{"compound": "non-crystalline In–Ga–Zn oxide with [In]:[Ga]:[Zn] = 3:1:1", "system": "O atom (bonded to 2 In and 2 Zn; 2.65 Å from the defect) at an O vacancy (charge 0; the missing O was bonded to 2 In and 1 Zn; nearest metals In at 1.7 Å, Zn at 1.8 Å, In at 1.9 Å, In at 3.3 Å and Zn at 3.3 Å)", "method": "r²SCAN", "remark": "not checked against measurements; a learned potential made the glass; it may ionize in a larger cell; includes a lasting rearrangement of the glass; with the core hole its sign may differ", "initial-state ΔBE(O 1s) vs. the O mean in the defect-free film [eV]": -0.06, "O 1s BE shift (initial state only, same atom, defective minus pristine) [eV]": 0.08}
{"compound": "Si(001)-(2×1):Cl", "system": "neutral Te atom on Si's site, surface cell area 2.36 nm²", "method": "rev-vdW-DF2//r2SCAN+rVV10", "remark": "r2SCAN+rVV10 missed its lab check", "second-layer (first subsurface layer) segregation energy, referenced to the ninth layer, negative if favourable [eV]": -0.41, "E_seg(9→3), inter-row site, negative = favourable [eV]": -0.05, "ΔE(9→4) between dimer rows, negative when favorable [eV]": -0.15, "segregation energy to the 4th atomic layer from the 9th, under a dimer row (negative = energetically favored) [eV]": 0.01, "E(layer 6) − E(layer 9) [eV]": 0.02, "segregation energy from the ninth atomic layer to the top atomic layer, with that site's Cl gone to the gas as ½ Cl2 (negative if favourable) [eV]": 0.01}
{"compound": "a-Si2N2O with NH2, OH and NH surface densities of 1.7, 3.4 and 3.4 nm⁻²", "system": "reaction N-H* + PH2(tBu) → N-PH2* + isobutane (PH2(tBu) = (tert-butyl)phosphine), surface cell area 1.18 nm², p = 10 Pa", "method": "transition-state theory on r2SCAN+rVV10", "remark": "this method missed its lab check on sticking probabilities; its edge-sharing tetrahedra may be unusually reactive; one patch of a glass that a learned potential made; the slab has a lower form; with estimated vibrations", "log₁₀ of the Arrhenius prefactor for the surface reaction starting from the adsorbed state, in s⁻¹, at 250 °C": 11.5, "decadic logarithm of the rate coefficient in s⁻¹ for reaction out of the adsorbed state at 250 °C": -18.5}
{"compound": "amorphous Al2O3 surface bearing 7.2 OH groups per nm²", "system": "reaction [C5H7O2]* + Hf(NMe2)4 → NMe2* + [C5H7O2]Hf(NMe2)3* (Hf(NMe2)4 = tetrakis(dimethylamido)hafnium) at a full inhibitor layer of acetylacetone (enol) (bound by Hacac + OH* → C5H7O2* + H2O; 3.6 per nm²), less one molecule per cell,, surface cell area 1.11 nm², p = 10 Pa", "method": "transition-state theory on HSE06-D3(BJ)//r2SCAN+rVV10", "remark": "not checked against measurements; an unconfirmed saddle; one patch of a glass that a learned potential made; the product can fall back, so it assumes a further step that takes 1 s; the slab has a lower form; with estimated vibrations", "base-10 logarithm of the per-site net rate in s⁻¹ at 150 °C, assuming no competing reactions": -30.6, "base-10 logarithm of the per-site net rate in s⁻¹ at 250 °C, assuming no competing reactions": -27.0, "base-10 logarithm of the per-site net rate in s⁻¹ at 350 °C, assuming no competing reactions": -25.9}
{"compound": "gas-phase dissociation W(NMe2) → W + NMe2", "method": "PBE0-D3(BJ)//ωB97X-D3(BJ)", "remark": "not checked against measurements; includes a large, rough spin-orbit shift; a ground state's spin is unsure", "ΔE_diss(0 K) [eV]": 3.14}
{"compound": "the gas-phase ion-pair formation e⁻ + Ru(NMe2)2 → Ru(NMe2)⁺ + NMe2⁻ + e⁻", "method": "ωB97M-V//ωB97X-D3(BJ)", "remark": "not checked against measurements; a ground state's spin is unsure", "reaction threshold energy from thermochemistry at 0 K [eV]": 9.06}
{"compound": "the second transition state in the aqueous cleavage of the Si-N bond of Si(NHSiH3)2F-NHSiH3 (a cluster model of silicon nitride) by HF2⁻ with NH4⁺", "system": "3 further explicit waters, etchant at 1 mol/L, its parts already together, associative path; at this point: 2 H transfers", "method": "B3LYP-D4/C-PCM", "Si–N distance to the leaving group [Å]": 1.801, "magnitude of the imaginary frequency ν‡ [cm^-1]": 341}
{"compound": "Be and Si co-doped wurtzite GaN (8.33% and 8.33% of cation sites, respectively)", "system": "cell and ions relaxed to zero stress, one Ga40Be4Si4N48 SQS cell, single ferroelectric domain", "method": "r2SCAN+rVV10", "remark": "not checked against measurements", "piezoelectric coefficient e33 [C/m²]": 0.65, "piezoelectric coefficient e31 [C/m²]": -0.41, "piezoelectric coefficient e15 [C/m²]": -0.26, "clamped-film piezoelectric coefficient e31,f [C/m²]": -0.56}
{"compound": "Si(100)-(2×1):H with one H per dimer atom", "system": "reaction Si-H* + EtOH → Si-OEt* + H2 (EtOH = ethanol), surface cell area 1.18 nm², p = 10 Pa", "method": "transition-state theory on HSE06-D3(BJ)//r2SCAN+rVV10", "remark": "r2SCAN+rVV10 missed its lab check on sticking probabilities; with estimated vibrations", "decadic logarithm of the rate coefficient in s⁻¹ for reaction out of the adsorbed state at 250 °C": -1.3}
{"compound": "reaction Ru(C6H6)(chd)(g) + AlCl3(g) + 1/2 H2(g) → RuAl(s) + 2 C6H6(g) + 3 HCl(g)", "system": "chd: 1,3-cyclohexadiene", "method": "optB88-vdW//rev-vdW-DF2", "remark": "this method missed its lab check, putting depositions too far uphill", "ΔE_el for the reaction [eV]": 0.81, "reaction free energy at 200 °C with each gas at 1 bar [eV]": -1.02, "reaction free energy at 300 °C with each gas at 1 bar [eV]": -1.36, "reaction free energy at 400 °C with each gas at 1 bar [eV]": -1.70}
{"compound": "amorphous SiO2 after drying, with 1.4 free OH/nm² and exposed, strained Si centers", "system": "C atom (bonded to 3 H and N; one of 2 alike) of intact adsorbed 1,3-dimethylimidazol-2-ylidene, adsorption density 0.69 nm⁻²", "method": "HSE06 ΔSCF on r2SCAN+rVV10 geometries", "remark": "its lab check passed, but had no case like this; one small patch, and a learned potential made the glass; the surface is metastable, as it has a lower form", "C 1s core ionization energy (relative to the vacuum level of the surface with no adsorbate, calibrated using one experimental peak) [eV]": 292.36}
{"compound": "Cu_W in a-W36Si14N50", "system": "averaged over sites", "method": "RPBE on r2SCAN geometries", "remark": "not checked against measurements; a learned potential made the glass; only 1 site gave a value; sites were chosen for an easy hop of the host's atom", "binding energy of the solute–V_W pair at neighbouring sites (positive = bound) [eV]": 0.52}
{"compound": "the gas-phase dissociation CH3Br → CH2Br + H", "method": "PBE0-D3(BJ)//ωB97X-D3(BJ)", "remark": "not checked against measurements", "ΔE_diss(0 K) [eV]": 4.11}
{"compound": "bare W(110)", "system": "reaction Ru(chd)(CO)3 → Ru(chd)(CO)2* + CO* (Ru(chd)(CO)3 = tricarbonyl(1,3-cyclohexadiene)ruthenium), 1.13 nm² cell", "method": "r2SCAN+rVV10", "remark": "not checked against measurements", "reaction energy to the adsorbed products, relative to the separated reactants [eV]": -6.05}
{"compound": "amorphous InGaZnO4 (cooled at 3 K/ps)", "system": "Zn atom (bonded to 4 O at 1.89 to 2.06 Å) (the higher in coupling of 2 such), defect-free, quenched sample 4", "method": "r2SCAN with semicore states", "remark": "such values missed their lab check; a learned potential made the glass", "zinc-67 quadrupolar coupling C_Q [MHz]": -23.0}
{"compound": "polar o-Hf0.5Zr0.5O2 with 6.25% of the cations replaced by Ge", "system": "coherent with the (111) plane of the polar phase at -1% biaxial strain, in its own most stable orientation, one SQS supercell (Hf15Zr15Ge2O64)", "method": "r²SCAN", "remark": "not checked against measurements", "shortest lattice parameter of the pseudocubic cell [Å]": 5.006, "intermediate axis length of the pseudocubic unit cell [Å]": 5.046, "max(a_pc, b_pc, c_pc) [Å]": 5.286}
{"compound": "gaseous TeH", "method": "ωB97M-V//PBE0-D3(BJ)", "remark": "spin-orbit coupling is treated only roughly", "ground-state spin multiplicity, M = 2S + 1": 2}
{"compound": "the reaction H2* → 2 H* on Mo(321) precovered with 13.5 H per nm²", "system": "1.11 nm² cell", "method": "rev-vdW-DF2", "remark": "this method missed its lab check on clean surfaces' barriers", "activation energy from the adsorbed reactant [eV]": 0.09, "activation energy of the reverse reaction from the separately adsorbed products [eV]": 0.73, "E_TS relative to the gas-phase reactant [eV]": -0.13, "change in apparent activation energy relative to the clean surface, both measured from the gas phase [eV]": 0.28}
{"compound": "ZrO2 (amorphous)", "system": "reaction Zr-O + NH3 → Zr-NH2 + H-O of one molecule with one Zr-O bond, one representative bond, d(Zr–O) = 2.05 Å, forming ∠Zr–O–Zr = 98° and 140°, attacked Zr bound to 7 O, leaving O to 3 Zr", "method": "r2SCAN+rVV10", "remark": "this method missed its lab check on reaction energies; a learned potential made the glass; other bonds change too; the search is unsure in glasses with a metal; the attacked bond doesn't fully break; includes a lasting rearrangement of the glass", "Δ_rG at 25 °C and gas partial pressures of 1 bar each [eV]": 2.41, "Δ_rG at 400 °C and gas partial pressures of 1 bar each [eV]": 3.06, "Δ_rG at 900 °C and gas partial pressures of 1 bar each [eV]": 3.89}
{"compound": "loss of one H atom from adsorbed HN(CH3)2 to the surface, forming N(CH3)2* and H*, on Si-terminated NiSi2(111)", "method": "optB88-vdW//rev-vdW-DF2", "remark": "not checked against measurements", "reaction energy at infinite separation of the adsorbed species [eV]": -0.21}
{"compound": "surface reaction BF* + H* → HF* + B* on the Ir(111) surface", "method": "RPBE//rev-vdW-DF2", "remark": "not checked against measurements", "reaction energy at infinite separation of the adsorbed species [eV]": 2.09}
{"compound": "bismuth-doped InP (F-43m) with a dopant concentration of 6.1×10²⁰ atoms/cm³ (3.12% of the phosphorus replaced)", "system": "periodically repeated neutral impurity, at the pure host's r2SCAN+rVV10 lattice constants, SOC not included", "method": "LAK on r2SCAN geometries", "remark": "not checked against measurements", "M_rms·V_cell for dopant scattering of electrons (q = 0.93 Å⁻¹, states 0.90 eV from E_c) [eV Å³]": 54}
{"compound": "isolated system of one neutral cobalt atom and one neutral osmium atom", "system": "lowest-energy electronic solution found, vs. two non-interacting atoms", "method": "scalar-relativistic PBE0", "remark": "not checked against measurements", "energy relative to the separated atoms at R = 0.35 Å [eV]": 7342.4, "energy relative to the separated atoms at R = 0.4 Å [eV]": 4953.2, "energy relative to the separated atoms at R = 0.45 Å [eV]": 3456.6, "energy relative to the separated atoms at R = 0.5 Å [eV]": 2478.8, "energy relative to the separated atoms at R = 0.6 Å [eV]": 1327.9, "energy relative to the separated atoms at R = 0.7 Å [eV]": 718.2}
{"compound": "bare C54-TiSi2(001)", "system": "reaction hexyne → C6H9* + H* (by C-H scission; hexyne = 3-hexyne), 1.57 nm² cell", "method": "r2SCAN+rVV10", "remark": "not checked against measurements; the slab has a lower form", "reaction energy to the adsorbed products, relative to the separated reactants [eV]": -2.68}